Calculated properties

## hcp-Ru STGB (11-21)[1-100] with Ta solute, one segregated atom for every 0.84 nm² of boundary
RPBE results
remark: the same calculation in r2SCAN missed its lab check
minimum segregation energy over all sites, relative to a substitutional site in bulk Ru (negative if bound): -0.30 eV